Simulation summary

According to scalar-relativistic r2SCAN, an isolated neutral Li–Zr atom pair (lowest unrestricted SCF solution located) has a number of excess majority-spin electrons at a distance of 0.1 Å of 5, a number of excess majority-spin electrons at a distance of 0.125 Å of 5, a number of excess majority-spin electrons at a distance of 0.15 Å of 5, a number of excess majority-spin electrons at a distance of 0.2 Å of 5, a number of excess majority-spin electrons at a distance of 0.25 Å of 5 and a number of excess majority-spin electrons at a distance of 0.3 Å of 5. According to ωB97M-V//ωB97X-D3(BJ), the gas-phase dissociation Al(CF3)3⁺ (in loosely held pieces) → Al(CF3)2 + CF3⁺ (remark: not checked against measurements) has a dissociation energy at 0 K of 4.23 eV. At the HSE06 ΔSCF on r2SCAN geometries level, the Cl-H pair (Cl(C)–H(i)) in 4H-carborundum in #186 (4H polytype, charge +2, on the C site with 4 Si at 1.89 Å, atom: C with 4 Si at 1.83 to 1.90 Å, 3.2 Å from the defect) (remark: such values missed their lab check) shows a carbon 1s core-electron binding energy minus its value at the same site in the defect-free lattice of 1.02 eV and a ΔEB(C 1s) relative to the perfect-crystal C site average of 0.99 eV. At the PBEsol on r2SCAN+rVV10 geometries level, a polar Pca2_1 Hf0.5Zr0.5O2(001) slab between the (110) faces of two platinum electrodes shorted together (8-cation-plane slab with ordered cations, fcc Pt epitaxially strained to the slab, atomically abrupt contacts, no domain walls, zero of polarization at cubic fluorite) (remark: not checked against measurements; the electrode is strained by up to 5.7%; an electrode reconstructed) shows an Ez in the film (+z along the out-of-plane polarization) of 2.6 MV/cm. At the HSE06 level, oxygen vacancy near the a-ZrO2/a-SiO2 interface (3-coordinated site (all Zr) in amorphous ZrO2, 5.6 Å away from interface 1) (remark: one site in one model; a lower structure may be missing; this method missed its lab check) shows a trap energy ET − EV for the +2/+1 transition, with respect to the a-ZrO2 valence band of 4.03 eV, a depth of the (+2/+1) defect level below the conduction band edge of amorphous ZrO2 of 1.03 eV, a trap energy ET − EV for the +2/+1 transition, with respect to the a-SiO2 valence band of 4.71 eV and a depth of the (+2/+1) defect level below the conduction band edge of amorphous SiO2 of 2.76 eV. At the RPBE level, H at the coincidence interface of Mo(110) with Ru(0001) (one solute atom per 1.05 nm², matched at 15:16 surface cells, rotated by 24.7°, Ru strained by 3% and 0.9%) (remark: the same calculation in r2SCAN missed its lab check; an idealized interface, with no sites tried inside the Ru) shows a Δ(2γ_int) per solute atom in the Rice-Wang model, solute on the Mo fracture surface (negative = embrittling) of -0.85 eV. In the lab, Ni3Al (Pm-3m) shows a formation enthalpy of -37.5 kcal/mol (L1_2). At the optB88-vdW//rev-vdW-DF2 level, γ′-trinickel aluminide in #221 shows a heat of formation of -0.44 eV atom⁻¹. According to PBE0-D3(BJ), gaseous PH2I has a P-H bond length (central atom to ligand) of 1.420 Å, a P-I bond length (central atom to ligand) of 2.447 Å, a central P atomic charge from intrinsic atomic orbitals of 0.08 e and a net atomic charge of the central phosphorus atom by Bader partitioning of 1.19 e. According to ωB97M-V without VV10//ωB97X-D3(BJ), gaseous AlH2 (name: aluminium dihydride) (remark: not checked against measurements) has a mean static electronic polarizability ⟨α⟩ of 6.38 Å³. According to transition-state theory on HSE06-D3(BJ)//r2SCAN+rVV10, the reaction (O)2Zr(C5H5)(NMe2)* + H2O → (O)2Zr(C5H5)(OH)* + HNMe2 (co-reactant's ligand exchange; following O-H* + ZrCp(NMe2)3 → O-Zr(C5H5)(NMe2)2* + HNMe2 and then O-H* + O-Zr(C5H5)(NMe2)2* → (O)2Zr(C5H5)(NMe2)* + HNMe2; the grafted Zr is bonded to three O of the surface) on hydroxylated monoclinic ZrO2(-111), with 4.5 bridging OH per nm² (1.33 nm² cell) (remark: r2SCAN+rVV10 missed its lab check on barriers) has a decadic logarithm of the rate per available site in 1/s, from the gas phase over the barrier, at 1 Torr and 300 °C of 4.7, a decadic logarithm of the rate per available site in 1/s, from the gas phase over the barrier, at 1 Torr and 400 °C of 4.4, a log₁₀ of the first-order rate constant for reaction from the adsorbed state, in s⁻¹, at 100 °C of 2.0, a log₁₀ of the first-order rate constant for reaction from the adsorbed state, in s⁻¹, at 200 °C of 4.4, a log₁₀ of the first-order rate constant for reaction from the adsorbed state, in s⁻¹, at 300 °C of 6.0 and a log₁₀ of the first-order rate constant for reaction from the adsorbed state, in s⁻¹, at 400 °C of 7.1. According to ωB97M-V//ωB97X-D3(BJ), the gas-phase dissociation GaMe2(NHMe)⁻ → GaMe2⁻ + NHMe (remark: not checked against measurements; the ion is at best metastable) has a dissociation energy at 0 K of 2.34 eV. At the ωB97M-V//ωB97X-D3(BJ) level, electron-impact cracking of ReO3F gas to ReO3⁺ + F + 2e⁻ (remark: not checked against measurements) shows a 0 K thermochemical limit for the reaction of 16.10 eV.